DFT results

formula, space group, method, remark, ratio of bulk to shear moduli (K/G), longitudinal sound velocity [km s⁻¹], speed of sound (transverse waves) [km s⁻¹], average speed of sound [km s⁻¹], Debye temperature θD [K], glass limit of κ_lat [W/(m·K)]
Y3GaO, Cmcm, r2SCAN meta-GGA, "metallic, and in good metals electrons carry most of the heat", 1.50, 5.39, 3.20, 3.55, 382, 0.86
Cu9V4O18Cl2, P-1, r2SCAN meta-GGA, -, 1.99, 4.86, 2.67, 2.97, 373, 1.0
La8AsP3Te4, R-3m, r2SCAN+rVV10, "metallic, and in good metals electrons carry most of the heat", 1.79, 4.43, 2.50, 2.78, 265, 0.53
SrNiC2, Amm2, r2SCAN meta-GGA, -, 1.50, 6.35, 3.78, 4.18, 516, 1.3
MgWFe4, F-43m, r2SCAN meta-GGA, "metallic, and in good metals electrons carry most of the heat", 1.58, 5.56, 3.26, 3.61, 456, 1.2
PdRh2Te6, P-31m, r2SCAN+rVV10, "metallic, and in good metals electrons carry most of the heat", 2.39, 3.39, 1.76, 1.97, 203, 0.46
La2Ir3PtGa4, P-4m2, r2SCAN meta-GGA, "metallic, and in good metals electrons carry most of the heat", 3.62, 4.09, 1.84, 2.07, 232, 0.61
La2Ni3Zn2, C2/m, r2SCAN meta-GGA, "metallic, and in good metals electrons carry most of the heat", 5.14, 3.84, 1.51, 1.71, 188, 0.52
YTa2Ru2, I4/mmm, r2SCAN meta-GGA, "metallic, and in good metals electrons carry most of the heat", 3.75, 4.55, 2.02, 2.28, 250, 0.65
wilkmanite (Ni3Se4), C2/m, r2SCAN meta-GGA, "metallic, and in good metals electrons carry most of the heat", 2.20, 4.37, 2.32, 2.59, 301, 0.76
NaGaBr4, Pnma, r2SCAN+rVV10, -, 2.30, 2.29, 1.20, 1.34, 128, 0.27
Sc6Cu2O, P2_1/c, r2SCAN meta-GGA, "metallic, and in good metals electrons carry most of the heat", 1.77, 6.05, 3.43, 3.82, 432, 1.0
LaRhPd2Ga4, R-3m, r2SCAN meta-GGA, "metallic, and in good metals electrons carry most of the heat", 2.47, 4.46, 2.28, 2.56, 291, 0.74
Ti4TaAl3, P4/mmm, r2SCAN meta-GGA, "metallic, and in good metals electrons carry most of the heat", 2.30, 5.86, 3.08, 3.44, 403, 1.0
CaMg5Ag2, Immm, r2SCAN meta-GGA, "metallic, and in good metals electrons carry most of the heat", 2.60, 4.35, 2.19, 2.46, 256, 0.59
Co2TaAl, Fm-3m, r2SCAN meta-GGA, "metallic, and in good metals electrons carry most of the heat", 1.78, 6.00, 3.40, 3.78, 479, 1.3
Fe4CoNi, C2/m, r2SCAN meta-GGA, "metallic, and in good metals electrons carry most of the heat", 2.68, 5.85, 2.92, 3.28, 432, 1.3
Cu2Ge(PO4)2(OH)2·4H2O, P21/c, r2SCAN meta-GGA, -, 1.32, 4.92, 3.02, 3.33, 474, 1.4
Y2Pd4ZnSn3, P-4m2, r2SCAN meta-GGA, "metallic, and in good metals electrons carry most of the heat", 5.32, 4.05, 1.57, 1.78, 193, 0.53
HfNb11, Cmmm, r2SCAN meta-GGA, "metallic, and in good metals electrons carry most of the heat", 6.77, 4.67, 1.64, 1.86, 210, 0.64
IrGa2Sn, Cmcm, r2SCAN meta-GGA, "metallic, and in good metals electrons carry most of the heat", 2.69, 4.23, 2.11, 2.36, 270, 0.69
AgIn2S4, Fd-3m, r2SCAN meta-GGA, "metallic, and in good metals electrons carry most of the heat", 6.97, 4.15, 1.44, 1.64, 172, 0.49
Cu2HgGeSe2S2, Fmm2, r2SCAN meta-GGA, -, 2.64, 4.15, 2.08, 2.33, 250, 0.60
V3Ir2Pt, P4/mmm, r2SCAN meta-GGA, "metallic, and in good metals electrons carry most of the heat", 2.03, 5.48, 2.99, 3.33, 414, 1.1